DFT results

| compound | case | theory | remark | segregation energy at the most stable site, relative to the most stable site in bulk Rh (negative = bound) [eV] |
|---|---|---|---|---|
| Si-decorated Σ11 (113)[1$\bar{1}$0] STGB of FCC Rh | boundary loaded with 1.19 solute atoms per nm² | r2SCAN | this method missed its lab check | -0.30 |